{"formula": "Cu", "sg": "Fm3̄m, No. 225", "case": "pair of substitutional phosphorus atoms on the Cu sublattice, 108 atoms in the defect-free supercell", "xc": "RPBE on rescaled r2SCAN geometries", "remark": "not checked against measurements; the two sharing one site, which wasn't tried, may be lower; only an order of magnitude, with no vibrational entropy", "log10 of the equilibrium pairing constant (the pairs' concentration over the product of the lone atoms', all per host atom, in dilute solution at 100 °C)": 1.0, "log10 of the equilibrium pairing constant (the pairs' concentration over the product of the lone atoms', all per host atom, in dilute solution at 400 °C)": 0.8}
{"formula": "Al", "sg": "Fm3̄m, No. 225", "case": "defect pair of silicon and off-center fluorine, each replacing one aluminum atom,, 108 atoms in the defect-free supercell", "xc": "PBEsol on rescaled r2SCAN geometries", "remark": "not checked against measurements; takes r2SCAN's k-mesh correction, which is too large for this functional; may include binding to the vacancy beside F; only an order of magnitude, with no vibrational entropy", "log10 of the equilibrium pairing constant (the pairs' concentration over the product of the lone atoms', all per host atom, in dilute solution at 100 °C)": 1.9, "log10 of the equilibrium pairing constant (the pairs' concentration over the product of the lone atoms', all per host atom, in dilute solution at 400 °C)": 1.5}